First-principles data

HSE06 (partly with r2SCAN force constants) + T-matrix and Boltzmann transport predicts that a Cr-on-Si substitution in 3C-silicon carbide in F-43m (neutral defect with 2 unpaired electrons, concentration 1 × 10²⁰ cm⁻³) (remark: the same calculation in r2SCAN missed its lab check; leaves out scattering by the defect's spin or reorientation; may not be converged in the phonon mesh; from a small supercell, whose images affect the defect strongly) has a κph at T = 200 K of 460 W m-1 K-1, a κph at T = 400 K of 224 W m-1 K-1 and a κph at T = 600 K of 154 W m-1 K-1.

r2SCAN + T-matrix and Boltzmann transport predicts that Cu on Al's site in AlSb in F-43m (charge -2, no free-carrier scattering, 1e20 defects/cm³) (remark: this method missed its lab check on dopants that give free carriers; the defect's scattering is probably a little low) has a κph at T = 200 K of 50.6 W m-1 K-1, a κph at T = 400 K of 27.7 W m-1 K-1 and a κph at T = 600 K of 18.8 W m-1 K-1.

HSE06 (partly with r2SCAN force constants) + T-matrix and Boltzmann transport predicts that interstitial Si in zinc-blende BP in F-43m (neutral, 1e20 defects/cm³) (remark: the same calculation in r2SCAN missed its lab check; from a small supercell, whose images affect the defect strongly) has a κph at T = 200 K of 304 W m-1 K-1, a κph at T = 400 K of 137 W m-1 K-1 and a κph at T = 600 K of 96.5 W m-1 K-1.

PBEsol (partly with r2SCAN force constants) + T-matrix and Boltzmann transport predicts that a Pb-on-Ga substitution in wurtzite gallium(III) nitride (charge state +1, free-carrier scattering neglected, defect concentration 1 × 10²⁰ cm⁻³, directionally averaged) (remark: the same calculation in r2SCAN missed its lab check on dopants that give free carriers; the defect's scattering is probably a little low; from a small supercell, whose images affect the defect strongly) has a κph at T = 200 K of 127 W m-1 K-1, a κph at T = 400 K of 77.1 W m-1 K-1 and a κph at T = 600 K of 56.7 W m-1 K-1.

r2SCAN + T-matrix and Boltzmann transport gives Sc on Zn's site in wurtzite ZnO in P63mc (charge +1, no free-carrier scattering, 1e20 defects/cm³, averaged over directions) (remark: this method missed its lab check on dopants that give free carriers; the defect's scattering is probably a little low) a κph at T = 200 K of 65.2 W m-1 K-1, a κph at T = 400 K of 29.5 W m-1 K-1 and a κph at T = 600 K of 18.3 W m-1 K-1.

HSE06 (partly with r2SCAN force constants) + T-matrix and Boltzmann transport predicts that an In-on-Be substitution in wurtzite beryllia in P6_3mc (charge state +1, free-carrier scattering neglected, defect concentration 1 × 10²⁰ cm⁻³, directionally averaged) (remark: the same calculation in r2SCAN missed its lab check on dopants that give free carriers; the defect's scattering is probably a little low; from a small supercell, whose images affect the defect strongly) has a κph at T = 200 K of 179 W m-1 K-1, a κph at T = 400 K of 133 W m-1 K-1 and a κph at T = 600 K of 98.0 W m-1 K-1.

PBEsol (partly with r2SCAN force constants) + T-matrix and Boltzmann transport predicts that an Y-on-Zn substitution in indium gallium zinc oxide in R3m (orientationally averaged, ordered configuration, 1×10²⁰ cm⁻³ defects in the +1 charge state, without scattering by free carriers) (remark: the same calculation in r2SCAN missed its lab check on dopants that give free carriers; the defect's scattering is probably a little low; the real, disordered material conducts heat much less well) has a κph at T = 200 K of 31.3 W m-1 K-1, a κph at T = 400 K of 14.1 W m-1 K-1 and a κph at T = 600 K of 9.12 W m-1 K-1.

HSE06 (partly with r2SCAN force constants) + T-matrix and Boltzmann transport predicts that a S-on-N substitution in wurtzite aluminum nitride (charge state +1, free-carrier scattering neglected, defect concentration 1 × 10²⁰ cm⁻³, directionally averaged) (remark: the same calculation in r2SCAN missed its lab check on dopants that give free carriers; the defect's scattering is probably a little low) has a κph at T = 200 K of 319 W m-1 K-1, a κph at T = 400 K of 141 W m-1 K-1 and a κph at T = 600 K of 94.8 W m-1 K-1.

r2SCAN + T-matrix and Boltzmann transport gives O on a lattice site in cubic diamond (carbon) (q = +1, 1 unpaired spin, defect density 1e20 cm⁻³, without phonon-carrier scattering) (remark: this method missed its lab check on dopants that give free carriers; leaves out scattering by the defect's spin or reorientation) a κph at T = 200 K of 1870 W m-1 K-1, a κph at T = 400 K of 633 W m-1 K-1 and a κph at T = 600 K of 486 W m-1 K-1.

HSE06 (partly with r2SCAN force constants) + T-matrix and Boltzmann transport predicts that a C-on-In substitution in zinc-blende indium(III) arsenide (1×10²⁰ cm⁻³ of defects in the +1 charge state, neglecting phonon-carrier scattering) (remark: the same calculation in r2SCAN missed its lab check on dopants that give free carriers; the defect's scattering is probably a little low; from a small supercell, whose images affect the defect strongly) has a κph at T = 200 K of 23.4 W m-1 K-1, a κph at T = 400 K of 12.9 W m-1 K-1 and a κph at T = 600 K of 8.72 W m-1 K-1.

HSE06 (partly with r2SCAN force constants) + T-matrix and Boltzmann transport gives Fe on Al's site in zinc-blende AlAs in F-43m (charge -1, 4 unpaired electrons, no free-carrier scattering, 1e20 defects/cm³) (remark: the same calculation in r2SCAN missed its lab check on dopants that give free carriers; the defect's scattering is probably a little low; leaves out scattering by the defect's spin or reorientation) a κph at T = 200 K of 66.5 W m-1 K-1, a κph at T = 400 K of 37.0 W m-1 K-1 and a κph at T = 600 K of 25.9 W m-1 K-1.

HSE06 (partly with r2SCAN force constants) + T-matrix and Boltzmann transport gives a vanadium-on-Si substitution in zinc-blende Ge0.5Si0.5 (modeled as ordered, net defect charge -1 e, 2S = 2, defects at 1 × 10²⁶ m⁻³, scattering by free carriers omitted) (remark: the same calculation in r2SCAN missed its lab check on dopants that give free carriers; leaves out scattering by the defect's spin or reorientation; from a small supercell, whose images affect the defect strongly; the real, disordered material conducts heat much less well) a κph at T = 200 K of 71.1 W m-1 K-1, a κph at T = 400 K of 41.3 W m-1 K-1 and a κph at T = 600 K of 31.0 W m-1 K-1.